Simulation summary

[r2SCAN+rVV10] CoPt(001) on ZnAs(100): shortest interatomic distance across the interface = 2.31 Å, interfacial dipole energy = 0.00310 eV
[r2SCAN+rVV10] fcc Co(100) on tetragonal BaTiO₃(100): shortest interatomic distance across the interface = 1.96 Å, interfacial dipole energy = -0.123 eV
[r2SCAN+rVV10] Co₂Si(101) on GeSb₂Te₄(0001): shortest interatomic distance across the interface = 2.41 Å, interfacial dipole energy = 0.440 eV
[r2SCAN+rVV10] TiN(100) on AgGaTe₂(110): shortest interatomic distance across the interface = 2.72 Å, interfacial dipole energy = -2.23 eV
[r2SCAN+rVV10] FePt(001) on ZnTe(100): shortest interatomic distance across the interface = 2.52 Å, interfacial dipole energy = -1.19 eV
[r2SCAN+rVV10] bcc W(110) on GdTaO₄(010): shortest interatomic distance across the interface = 2.11 Å, interfacial dipole energy = 1.22 eV
[r2SCAN+rVV10] Ti₅Si₃(101̄1) on Ca₃BN₃(100): shortest interatomic distance across the interface = 1.86 Å, interfacial dipole energy = 2.68 eV
[r2SCAN+rVV10] Ti₃AlN(110) on ZnWO₄(110): shortest interatomic distance across the interface = 1.98 Å, interfacial dipole energy = -2.25 eV
[r2SCAN+rVV10] SrAg₅(101̄0) on Sr₃P₄(100), coincidence cell 3: shortest interatomic distance across the interface = 2.43 Å
[r2SCAN+rVV10] CoSi(110) on Te(101̄0): shortest interatomic distance across the interface = 2.49 Å, interfacial dipole energy = 0.231 eV
[r2SCAN+rVV10] RuAl(100) on BaMoO₄(001), coincidence cell 3: shortest interatomic distance across the interface = 1.92 Å, interfacial dipole energy = 0.674 eV
[r2SCAN+rVV10] hexagonal La(0001) on cubic ZnS(110): shortest interatomic distance across the interface = 2.71 Å, interfacial dipole energy = -1.21 eV
[r2SCAN+rVV10] Pnma TiSi(210) on Cmcm SnSe(010): shortest interatomic distance across the interface = 2.68 Å, interfacial dipole energy = 0.458 eV
[r2SCAN+rVV10] Nb(100) on ferroelectric orthorhombic HfO₂(100): shortest interatomic distance across the interface = 2.05 Å, interfacial dipole energy = -0.205 eV
[r2SCAN+rVV10] IrO₂(100) on CaSO₄(100): shortest interatomic distance across the interface = 2.16 Å, interfacial dipole energy = 0.556 eV
[r2SCAN+rVV10] Ag(110) on Te₂SO₇(010), coincidence cell 2: shortest interatomic distance across the interface = 2.54 Å, interfacial dipole energy = -0.517 eV